* HfWO4 (Pmn21), -1.2% biaxial strain in the (001) plane: r²SCAN DOS near EF (about ±0.4 eV) 0.324 states/eV per atom
* ScInAlN3 (P3m1), +5.4% shear strain between [1-100] and [0001]: HSEsol calculated electronic band gap 1.9 eV
* CoAgBr₂ (R3m, rhombohedral): GGA-PBE (remark: doubtful: it includes the strain energy of another functional's geometry) enthalpy of formation 0.0 eV per atom
* Nb₂Co₃Si Laves phase: GGA-PBE V/N 13 Å^3/atom